PET-MAD-S 1.6 (machine-learned potential) predicts that W₄AlSe₈ (space group F-43m, no. 216) has a formation energy of -0.6 eV per atom. HSE06 gives Sn3Si5C6Ge2 (space group R3m) (remark: doubtful: it includes the strain energy of another functional's geometry) a formation energy of 0.4 eV per atom.